[PBEsol] ScGaN2 [Cm]: hole effective mass (harmonic mean over directions) = 0.337 m_e
[r2SCAN] Na2NiCrF7 [Imma] (remark: doubtful): hole effective mass (harmonic mean over directions) = 6.866 m_e
[PBEsol] SrBaNaO6At [F-43m] (remark: doubtful): hole effective mass (harmonic mean over directions) = 1.444 m_e
[r2SCAN] Y4Sr3O9 [R3] (remark: doubtful): hole effective mass (harmonic mean over directions) = 1.836 m_e
[rVV10] C7H8Te [P21], on the lattice of C7H8Se: hole effective mass (harmonic mean over directions) = 1.869 m_e
[r2SCAN] Hg4PbS2Se3 [Imm2] (remark: doubtful: the gap is so narrow that the bands may be inverted): hole effective mass (harmonic mean over directions) = 0.128 m_e
[TASK] Sr4Li4AsPBi2 [P-6m2]: hole effective mass (harmonic mean over directions) = 0.303 m_e
[mBJ] ZnS [Cmcm]: hole effective mass (harmonic mean over directions) = 0.506 m_e; vs measured: ZnS (phase not stated): hole mass 0.58 m_e (300 K, zincblende and wurtzite not distinguished)
[TASK] Ru2As3P [Pm]: hole effective mass (harmonic mean over directions) = 0.257 m_e
[TASK] AgYSe2 [C2/m]: hole effective mass (harmonic mean over directions) = 0.711 m_e
[PBEsol+U] Sn2PbBaO6 [Amm2] (remark: doubtful): hole effective mass (harmonic mean over directions) = 1.237 m_e
[HLE16] AlGa4As3Sb2 [Imm2]: hole effective mass (harmonic mean over directions) = 0.085 m_e
[AM05] PbIn2S5 [P1], on the lattice of In2SnS5: hole effective mass (harmonic mean over directions) = 0.707 m_e
[PBEsol] Li5PO5 [C2/m] (remark: doubtful): hole effective mass (harmonic mean over directions) = 1.843 m_e
[PBEsol] Cd3LiKO4 [Cm], on the lattice of KLiZn3O4: hole effective mass (harmonic mean over directions) = 0.718 m_e
[TASK] C10H4F3NO2S [P21/c], at 6 GPa (remark: doubtful): hole effective mass (harmonic mean over directions) = 4.219 m_e
[r2SCAN+SOC] Fr3HBr2 [P-3m1] (remark: doubtful): hole effective mass (harmonic mean over directions) = 7.811 m_e
[r2SCAN] TiZrGe2O8 [I-4], +2.4% biaxial strain in the (001) plane: hole effective mass (harmonic mean over directions) = 0.997 m_e, strain-induced change in total energy = 16.76 meV atom⁻¹, average in-plane stress (σ_xx + σ_yy)/2 (tensile > 0) = 10.87 GPa
[PBEsol] PbSr2O4 [I4/mmm]: hole effective mass (harmonic mean over directions) = 1.406 m_e
[LDA] GaY6ScN8 [P3m1], on the lattice of ScIn6GaN8: hole effective mass (harmonic mean over directions) = 2.427 m_e
[BEEF-vdW] C6H8Cl2N2Pd [P2/c], -1% biaxial strain in the (010) plane: hole effective mass (harmonic mean over directions) = 1.142 m_e
[r2SCAN] marcasite FeS2, +2.4% uniaxial strain along [010]: hole effective mass (harmonic mean over directions) = 0.879 m_e, strain-induced change in total energy = 9.077 meV atom⁻¹, σ (uniaxial, tension positive) = 8.914 GPa
[r2SCAN] MgGeO3 [R3] (remark: doubtful): hole effective mass (harmonic mean over directions) = 2.403 m_e
[PBEsol] BiNa2LaS4 [P-1], -1% uniaxial strain along [001]: hole effective mass (harmonic mean over directions) = 0.926 m_e, strain-induced change in total energy = 0.522 meV atom⁻¹, σ (uniaxial, tension positive) = -0.619 GPa